Calculated properties

Task: estimate the DFT-r2SCAN result for MnIrCoPb (No. 216).
Answer: heat of formation 0.06 eV atom⁻¹

Q: What does DFT-HSE06 give for PdPt2PTe (P21/m) (remark: doubtful: it includes the strain energy of another functional's geometry)?
A: The heat of formation is -0.42 eV atom⁻¹.

Q: What does DFT (LDA) give for Cu3ClI2 (No. 44) (remark: doubtful: it includes the strain energy of another functional's geometry)?
A: The heat of formation is -0.41 eV atom⁻¹.

Q: What does optPBE-vdW give for CoAlSi (No. 62) (remark: doubtful: it includes the strain energy of another functional's geometry)?
A: The heat of formation is -0.42 eV atom⁻¹.

Q: What does rMS-RPBEl give for Ta3TiMn8W4 (No. 221) (remark: doubtful: it includes the strain energy of another functional's geometry)?
A: The heat of formation is -0.13 eV atom⁻¹.

Task: estimate the DFT-r2SCAN result for Zr4ZnSnC2 (No. 187).
Answer: heat of formation -0.78 eV atom⁻¹

Q: What does DFT-PBEsol give for ZrCuGe (No. 139)?
A: The heat of formation is -0.66 eV atom⁻¹.

Q: What does MACE-MPA-0 (machine-learned potential) give for Ga2Ge2O7 (No. 15)?
A: The heat of formation is -1.89 eV atom⁻¹.

Q: What does DFT-r2SCAN give for BaZn2Si (No. 194)?
A: The heat of formation is -0.20 eV atom⁻¹.

Task: estimate the DFT-PBEsol result for ZrNb2MoGe4 (R-3m).
Answer: heat of formation -0.24 eV atom⁻¹

Q: What does DFT (LDA) give for Rh2In3 (No. 164) (remark: doubtful: it includes the strain energy of another functional's geometry)?
A: The heat of formation is -0.35 eV atom⁻¹.

Task: estimate the DFT-PBEsol result for BeZn3SSe3 (Cm).
Answer: heat of formation -0.72 eV atom⁻¹